Computed values

tetragonal AgZnGa (I4mm), point defect Al_Zn, 1 in 9
functional: LDA
DOS near E_F (about ±0.4 eV): 0.246 states/eV per atom